{"compound": "ruthenium", "space_group": "No. 194", "system": "hop of a single Co impurity into an adjacent Ru vacancy, hop length 2.7 Å, hop vector (1, 1, 0) in units of the lattice vectors a, b, c", "method": "PBEsol + a wind-force scattering model", "remark": "the same calculation in r2SCAN missed its lab check; the functionals differ widely; its sign is often wrong in transition metals", "electron-wind parameter K = ρZ_wind for I ∥ jump vector, counted negative when the wind drives the atom along the electron flow [μΩ·cm]": 44}
{"compound": "Al3V", "space_group": "I4/mmm", "system": "jump of one host Al atom into a neighboring Al vacancy, 2.65 Å jump with fractional vector -0.5, 0.5, 0, from the 4d Al site to an equivalent one, D022 structure", "method": "PBEsol + a wind-force scattering model", "remark": "the same calculation in r2SCAN missed its lab check; the scattering model may not suit this case; may be far off, as the crystal has few carriers; its sign is often wrong in transition metals", "electron-wind parameter K = ρZ_wind for I ∥ jump vector, counted negative when the wind drives the atom along the electron flow [μΩ·cm]": -119}
{"compound": "copper", "space_group": "No. 225", "system": "single Cu self-diffusion hop by the vacancy mechanism, hop length 2.53 Å, hop vector (0, 0.5, 0.5) in units of the lattice vectors a, b, c", "method": "RPBE + a wind-force scattering model", "remark": "the same calculation in r2SCAN missed its lab check", "electron-wind parameter K = ρZ_wind for I ∥ jump vector, counted negative when the wind drives the atom along the electron flow [μΩ·cm]": -54}
{"compound": "iridium", "space_group": "No. 225", "system": "hop of a single Ti impurity into an adjacent Ir vacancy, hop length 2.72 Å, hop vector (0, 0.5, 0.5) in units of the lattice vectors a, b, c", "method": "r2SCAN + a wind-force scattering model", "remark": "this method missed its lab check; its sign is often wrong in transition metals", "electron-wind parameter K = ρZ_wind for I ∥ jump vector, counted negative when the wind drives the atom along the electron flow [μΩ·cm]": 92}